Calculated properties

- C$_{10}$H$_{8}$CoN$_{2}$O$_{6}$V$_{2}$ (space group P$\bar{1}$): r2SCAN+rVV10 bulk over shear modulus 2.34, longitudinal sound speed 4.40 km/s, transverse sound speed 2.30 km/s, mean sound speed 2.57 km/s, Debye temperature 345 K, minimum lattice thermal conductivity 1.0 W/(m K)
- C$_{3}$Hf$_{2}$Sc$_{2}$ (space group C2/m): DFT-r2SCAN absorption of a small sphere in water (400 to 700 nm) 17 μm²/μm³, absorption of a small sphere in water (700 to 1350 nm) 7.0 μm²/μm³
- Al$_{6}$LaY (space group R3m): DFT-r2SCAN nearest neighbours (Al–Al) 2.66 Å, nearest neighbours (Y–Al) 3.04 Å, nearest neighbours (La–Al) 3.13 Å
- RbSrVS4 (space group P21/m): r2SCAN+rVV10 elastic constant (C46) -3.5 GPa
- Au$_{2}$BaIn$_{4}$Pd (space group R$\bar{3}$m): DFT-r2SCAN (remark: metallic, and in good metals electrons carry most of the heat) bulk over shear modulus 5.90, longitudinal sound speed 2.66 km/s, transverse sound speed 0.99 km/s, mean sound speed 1.12 km/s, Debye temperature 114 K, minimum lattice thermal conductivity 0.30 W/(m K)
- NbO$_{12}$Sr$_{4}$Ti$_{3}$ (space group Im$\bar{3}$m): r2SCAN+U net moment 0.00 μB/atom
- pyrochlore O$_{7}$Rh$_{2}$Y$_{2}$: DFT-r2SCAN interband ε2 (0.5 eV) 19, interband ε2 (0.75 eV) 7.4, interband ε2 (1 eV) 3.1, interband ε2 (1.25 eV) 1.2, interband ε2 (1.5 eV) 0.82, interband ε2 (2 eV) 0.34
- Dy3Co2Ge4 (space group C2/m): DFT-r2SCAN shear modulus 61.1 GPa, Young's modulus 152 GPa, Poisson ratio 0.25, density 8.87 g/cm³, hydrostatic bulk modulus 99.7 GPa, universal anisotropy index 0.52
- Fe$_{3}$Sb (space group Fm$\bar{3}$m): DFT-r2SCAN plasma frequency 5.68 eV, rms Fermi velocity 4.83 ×10⁵ m/s, resistivity times mean free path 9.16 ×10⁻¹⁶ Ω m², spin polarisation of current 63 %
- Cs$_{2}$F$_{2}$HgI$_{2}$ (space group I4/mmm): r2SCAN+rVV10 shifted to the HSE06 gap refractive index at 589 nm (across c) 1.84, refractive index at 589 nm (along c) 2.16
- CrK$_{3}$S$_{4}$ (space group Fmm2): r2SCAN+rVV10 mean Bader charge (K) 0.81 e, mean Bader charge (Cr) 1.39 e, mean Bader charge (S) -0.96 e
- RhSr (space group P6$_{3}$/mmc): DFT-r2SCAN elastic constant (C11) 83.7 GPa, elastic constant (C12) 33.1 GPa, elastic constant (C13) 35.0 GPa, elastic constant (C33) 186 GPa, elastic constant (C44) 15.3 GPa
- InSe$_{3}$Y$_{6}$ (space group P2$_{1}$/m): r2SCAN+rVV10 net moment 0.00 μB/atom
- Zr3Ir2PtAl3 (space group P-62m): DFT-r2SCAN bulk modulus 174 GPa
- Ta2Ga (space group I4/mcm): DFT-r2SCAN mean interband ε2 from 800 to 2500 nm 25
- CaO$_{9}$Sr$_{2}$Ti$_{3}$ (space group Fmm2): r2SCAN shifted to the HSE06 gap refractive index at long wavelengths 2.23, electronic permittivity 4.96, refractive index at 589 nm 2.31, birefringence at long wavelengths 0.006, birefringence at 589 nm 0.004, Abbe number 19